Computed values

r2SCAN run on ZrCa2O4 (space group Pbam, No. 55) finished: average Bader volume of Ca = 11.7 Å³, average Bader volume of Zr = 10.2 Å³, average Bader volume of O = 14.8 Å³